First-principles data

[r²SCAN's bands fitted to HSE06's (with spin-orbit coupling)] LuNaSe2 [R-3m]: band gap of the bands used, in HSE06 with spin-orbit coupling = 2.54 eV
[r²SCAN's bands fitted to HSE06's (with spin-orbit coupling)] AlGeSbTe [P3m1], temperature: 300, bands: hse06, carriers: holes, doping: 19: band gap of the bands used, in HSE06 with spin-orbit coupling = 1.13 eV
[r²SCAN's bands fitted to HSE06's (with spin-orbit coupling)] Pb4ZrTi3O12 [I4mm], temperature: 300, bands: hse06, carriers: holes, doping: 19: band gap of the bands used, in HSE06 with spin-orbit coupling = 3.25 eV
[r²SCAN's bands fitted to HSE06's (with spin-orbit coupling)] ZB indium phosphide, temperature: 300, bands: hse06, carriers: electrons, doping: 19: band gap of the bands used, in HSE06 with spin-orbit coupling = 1.35 eV
[r²SCAN's bands fitted to HSE06's (with spin-orbit coupling)] Cu3NbPdTe4 [P-43m], temperature: 300, bands: hse06, carriers: electrons, doping: 19: band gap of the bands used, in HSE06 with spin-orbit coupling = 1.33 eV
[r²SCAN's bands fitted to HSE06's (with spin-orbit coupling)] demicheleite-(Cl) (bismuth sulfochloride) [Pnma], temperature: 300, bands: hse06, carriers: electrons, doping: 19: band gap of the bands used, in HSE06 with spin-orbit coupling = 1.91 eV
[r²SCAN's bands fitted to HSE06's (with spin-orbit coupling)] Mg2Zn3SeS4 [I-4m2]: band gap of the bands used, in HSE06 with spin-orbit coupling = 3.40 eV
[r²SCAN's bands fitted to HSE06's (with spin-orbit coupling)] zinc-blende beryllium oxide, temperature: 300, bands: hse06, carriers: holes, doping: 19: band gap of the bands used, in HSE06 with spin-orbit coupling = 8.67 eV
[r²SCAN's bands fitted to HSE06's (with spin-orbit coupling)] lanthanum copper oxysulfide (LaCuOS) [P4/nmm], temperature: 300, bands: hse06, carriers: holes, doping: 19: band gap of the bands used, in HSE06 with spin-orbit coupling = 2.89 eV
[r²SCAN's bands fitted to HSE06's (with spin-orbit coupling)] PtSr2H4 [I4/mmm], temperature: 600, bands: hse06, carriers: electrons, doping: 20: band gap of the bands used, in HSE06 with spin-orbit coupling = 1.24 eV
[r²SCAN's bands fitted to HSE06's (with spin-orbit coupling)] TiZr2Pb3O9 [P3m1]: band gap of the bands used, in HSE06 with spin-orbit coupling = 3.76 eV
[r²SCAN's bands fitted to HSE06's (with spin-orbit coupling)] GaKSbH [P3m1], temperature: 600, bands: hse06, carriers: electrons, doping: 19: band gap of the bands used, in HSE06 with spin-orbit coupling = 1.28 eV